Computed values

We ran harmonic transition-state theory on r2SCAN+rVV10//rev-vdW-DF2 on the elementary step C₂H₂_ad → 2 CH_ad on Rh(111) with a Si precoverage of 15.9 × 10¹⁴ atoms/cm² (1.01 nm² cell) (remark: the same calculation in rev-vdW-DF2 missed its lab check on clean surfaces' barriers; the slab's lower magnetic state isn't used) and found that its lg(k_fwd/s⁻¹) at 200 °C is 2.9, its lg(k_fwd/s⁻¹) at 300 °C is 4.7, its lg(k_fwd/s⁻¹) at 400 °C is 5.9, its lg(k_rev/s⁻¹) at 300 °C, site-normalised, unit coverages is -0.8 and its log₁₀ of the surface reaction probability per collision from the gas phase at 300 °C is 0.0.